Computed values

Task: estimate the PET-OMAD-S (machine-learned potential) result for KCaBN₂ in #119.
Answer: lowest optical phonon at the zone centre (negative if imaginary) 107.4 cm⁻¹